Within r²SCAN, Mn solute at the (10-12)[1-210] STGB in hcp Ru (on Ru sites, solute coverage 2.92 atoms/nm²) is found to have a shortest Mn-Ru distance of 2.50 Å, a Bader charge of the Mn solute of 0.64 e and an expansion normal to the boundary, relative to the clean one of -0.05 Å.